First-principles data

gaseous ZrF4(thf) (name: tetrafluoro(tetrahydrofuran)zirconium) was studied in B2GP-PLYP-D3(BJ)//ωB97X-D3(BJ) (remark: not checked against measurements; the ion is at best metastable), where its vertical detachment energy (VDE) of the anion equals 0.97 eV.
gaseous FeS2 (name: iron disulfide) was studied in r²SCAN-D4//ωB97X-D3(BJ) (remark: not checked against measurements), where its vertical detachment energy (VDE) of the anion equals 3.50 eV.
gaseous PHBr2 (name: dibromophosphine) was studied in CCSD(T)//ωB97X-D3(BJ) (remark: not checked against measurements; spin-contaminated), where its vertical detachment energy (VDE) of the anion equals 3.75 eV.
gaseous CoH2Cl (name: chlorodihydridocobalt) was studied in ωB97M-V//ωB97X-D3(BJ) (remark: not checked against measurements; spin-contaminated), where its vertical detachment energy (VDE) of the anion equals 3.59 eV.
Within PBE0-D3(BJ)//ωB97X-D3(BJ), gaseous RhCp(py) (name: (cyclopentadienyl)(pyridine)rhodium) (remark: not checked against measurements; lacks the spin-orbit correction) is found to have an anion vertical detachment energy (after anion rearrangement) of 1.75 eV.
Within PBE0-D3(BJ)//ωB97X-D3(BJ), gaseous ReH (name: rhenium monohydride) (remark: not checked against measurements; includes a large, rough spin-orbit shift) is found to have a vertical detachment energy (VDE) of the anion of 0.68 eV.
Within r²SCAN-D4//ωB97X-D3(BJ), gaseous MnI3 (name: manganese triiodide) (remark: not checked against measurements; includes a large, rough spin-orbit shift; probably a little low, as the bonds to iodine come out too short) is found to have a vertical detachment energy (VDE) of the anion of 4.09 eV.
Within B2GP-PLYP-D3(BJ)//ωB97X-D3(BJ), gaseous TaH (name: tantalum monohydride) (remark: not checked against measurements) is found to have a vertical detachment energy (VDE) of the anion of 0.74 eV.